Calculated properties

Crystal  Symmetry  System  Theory  Remark  Result
AlGa₃La₃  P-1  neutral point defect V_Ga (next to 2 Ga), supercell of 28 atoms  DFT (PBEsol)  -  average DOS within approximately ±0.4 eV of the Fermi level 0.741 states/eV per atom
SnW3Se8  P-3m1  -  rVV10  -  formation energy per atom -0.13 eV per atom
Ga₄In₂As₃Sb₃ (10-10) surface  P31m  12.7-Å-thick slab  HISS+SOC  -  calculated minimum direct energy gap 1.303 eV
Al₂In₃P₅ (100) surface  C2  9.0-Å-thick slab  r2SCAN meta-GGA  -  average nearest-neighbor distance 2.410 angstrom; geometric slab thickness excluding atomic radii 8.024 angstrom; separation of the closest pair of atoms 2.253 angstrom
SrCa3Rh  P-1  (001) surface, 21.1 Å film  DFT (PBEsol)  -  surface energy γ 0.52 J m⁻²
ullmannite-type BiIrTe (001) surface  -  13.0-Å-thick slab  HSE06 hybrid DFT  -  electron affinity 4.30 eV
ZnHgS₂ (11-20) surface  R3m  7.9-Å-thick slab  mBEEF  -  electron affinity 4.50 eV
HgCd₃S₄  P-4m2  point defect I_S (next to 4 Cd), 1 out of 16  DFT (PBEsol)  -  calculated largest energy gap near the Fermi level 0.510 eV; calculated HOMO-LUMO gap 0.000 eV
NiRhSi₂  P4mm  point defect Sb_Si (next to 4 Ni, 2 Rh and 4 Si), 1 out of 16  MACE-MPA-0 (machine-learned potential)  -  substitution energy 1.53 eV
PdTi₂N  R-3m  neutral point defect Ti_Pd, supercell of 28 atoms  MS-PBEl  doubtful: the average over energy may be far from the value at the Fermi level itself, and can even change the other way  average DOS within approximately ±0.4 eV of the Fermi level 0.646 states/eV per atom
PdPtTe₃Se  P3m1  free-standing 2D crystal, 3-layer  rVV10  doubtful  work function Φ 5.48 eV
TiGeN2O  Cc  -  DFT (PBEsol)  -  formation energy per atom -1.21 eV per atom
L12 TiPt3  Pm-3m  -  vdW-DF2  -  average DOS within approximately ±0.4 eV of the Fermi level 0.827 states/eV per atom
Al₃Ga₃P₂As₄  Pm  -  PET-OMat-S+D3(BJ) (machine-learned potential)  -  formation energy per atom -0.39 eV per atom
Cu₃Sr₂Se₂O₂  I4/mmm  neutral point defect Seᵢ, supercell of 36 atoms  r²SCAN+SOC  doubtful: a missing or small moment may come from starting with too little spin, or none  average DOS within approximately ±0.4 eV of the Fermi level 0.313 states/eV per atom
Hf15B3C2N10  Cm  far pair  r²SCAN+SOC  doubtful: it includes the strain energy of another functional's geometry  energy of the pair relative to the two isolated defects 0.025 eV
Ca2Ga4SnGe  Cmmm  -  PET-MAD-S 1.6 (machine-learned potential)  -  ΔH_mix relative to CaGa₂Sn (P4/mmm) and CaGa₂Ge (P4/mmm) 5.411 meV per atom
Na₂K₂SSe  P4mm  neutral point defect Kᵢ, relative to the pure elements, supercell of 24 atoms  HSE06 hybrid DFT  doubtful: it includes the strain energy of another functional's geometry  E_form 2.45 eV
1T-vanadium diselenide  -  point defect Zr_V, 1 out of 9  BEEF-vdW  not the ground state; doubtful  average DOS within approximately ±0.4 eV of the Fermi level 0.679 states/eV per atom
YC₃O₆H₃  R3m  neutral point defect V_H, supercell of 26 atoms  r2SCAN meta-GGA  -  total spin moment per cell 1 μB; largest local spin magnetic moment μ_spin 0.235 μB
AlPtCoTi  R3m  neutral point defect V_Ti, supercell of 32 atoms  HSE06 hybrid DFT  -  calculated largest energy gap near the Fermi level 0.367 eV; calculated HOMO-LUMO gap 0.000 eV
tetraarsenic triselenide  R-3m  point defect P_As (3-fold site), 1 out of 28  HSE06+D3(BJ)  doubtful: it includes the strain energy of another functional's geometry  substitution energy 0.23 eV
NaLaNiWO6  P21/m  neutral O vacancy (site 4 of 4), 40-atom cell  DFT (PBEsol)  -  calculated largest energy gap near the Fermi level 0.451 eV; calculated HOMO-LUMO gap 0.000 eV
Ge₉Si₅  Cm  -  r²SCANh  -  calculated largest energy gap near the Fermi level 1.160 eV; calculated HOMO-LUMO gap 1.160 eV